DFT results

We ran r²SCAN on CaY2ZrO6 (R3) and found that its elastic constant C$_{11}$ is 263 GPa, its elastic constant C$_{12}$ is 130 GPa, its elastic constant C$_{13}$ is 85.3 GPa, its elastic constant C$_{33}$ is 179 GPa, its elastic constant C$_{44}$ is 64.6 GPa and its elastic constant C$_{14}$ is 8.7 GPa.

When orthorhombic FeRu$_{6}$V$_{5}$ (Cmmm) is calculated with r²SCAN, the electric field gradient V$_{zz}$ at Fe is 0.39 ×10²¹ V/m² and the electric field gradient asymmetry η at the iron nucleus is 0.92.

When tetragonal AsLaPd$_{2}$Sb (P4/nmm) is calculated with r²SCAN, the calculated E$_{g}$ is 0.0 eV.

We ran r²SCAN with spin–orbit coupling on monoclinic KLiO$_{4}$W (Cc) and found that its SOC-induced valence-band spin splitting is 0.00 meV and its conduction band spin-splitting energy is 0.00 meV.

We ran HSE06 on monoclinic Cl$_{8}$K$_{2}$Pb$_{3}$ (C2/m) and found that its calculated E$_{g}$ is 4.3 eV.

We ran r²SCAN on Ba2Mn2As2O (C2/m) and found that its average Bader charge of Ba is 1.37 e, its average Bader charge of Mn is 0.90 e, its average Bader charge of As is -1.56 e and its average Bader charge of O is -1.42 e.

When rhombohedral CeO$_{12}$Rb$_{2}$Te$_{3}$ (R$\bar{3}$m) is calculated with r²SCAN shifted to the HSE06 gap, the energy at which direct absorption first reaches 1 per micrometre is 3.73 eV, the calculated absorption edge offset above E$_{g}$ is 0.33 eV, the energy at which direct absorption first reaches 10 per micrometre is 4.35 eV, the α$_{direct}$ at λ = 589 nm is 0.00 per μm and the ideal PCE at 0.5 μm absorber thickness (direct transitions only) is 0.7 %.

We ran r²SCAN on trigonal Ga$_{2}$InPd$_{2}$ (P$\bar{3}$m1) and found that its elastic constant C$_{11}$ is 148 GPa, its elastic constant C$_{12}$ is 70.5 GPa, its elastic constant C$_{13}$ is 79.7 GPa, its elastic constant C$_{33}$ is 233 GPa, its elastic constant C$_{44}$ is 22.7 GPa and its elastic constant C$_{14}$ is 0.1 GPa.

We ran r²SCAN on orthorhombic MnNb$_{2}$Ta$_{5}$ (Pbam) and found that its number of electrons in occupied 5d states per Ta atom is 4.0, its DOS-weighted average of E − E$_{F}$ over occupied Ta 5d states is -1.82 eV, its number of electrons in occupied 4d states per Nb atom is 4.3, its DOS-weighted average of E − E$_{F}$ over occupied Nb 4d states is -1.87 eV, its number of electrons in occupied 3d states per Mn atom is 5.6 and its DOS-weighted average of E − E$_{F}$ over occupied Mn 3d states is -2.39 eV.

When orthorhombic Ir$_{3}$Mn (Pmmn) is calculated with r²SCAN, the number of electrons in occupied 3d states per Mn atom is 5.6, the DOS-weighted average of E − E$_{F}$ over occupied Mn 3d states is -2.95 eV, the number of electrons in occupied 5d states per Ir atom is 7.9 and the DOS-weighted average of E − E$_{F}$ over occupied Ir 5d states is -3.80 eV.

We ran r²SCAN+U on Rb3PuCl6 (P21/c) and found that its average volume of rubidium atoms by Bader partitioning is 29.4 Å^3, its average volume of plutonium atoms by Bader partitioning is 20.4 Å^3 and its average volume of chlorine atoms by Bader partitioning is 38.0 Å^3.

We ran r²SCAN+rVV10 on tetragonal AgBa$_{2}$Pd$_{3}$Sb$_{4}$ (P$\bar{4}$m2) and found that its resistivity–mean free path product along the worst axis is 31.5 ×10⁻¹⁶ Ω m².